Simulation summary

GGA-PBEsol gives AgInS2 in R3m, no. 160 an energy difference ΔE with respect to the I-42d phase of 57.52 meV per atom. PET-MAD-S 1.6+D3(BJ) (machine-learned potential) predicts that ordered In0.5Ga0.25Al0.25N in P3m1, no. 156 (+1.2% uniaxial strain along [0001]) has a cell volume per atom of 13.1 Å³ per atom. vdW-DF-cx gives TiPd4Te6Se4 in P3m1 a cell volume per atom of 23.2 Å³ per atom. r2SCAN+SOC gives Li2AgBi in F-43m, no. 216 an enthalpy of formation of -0.37 eV atom⁻¹.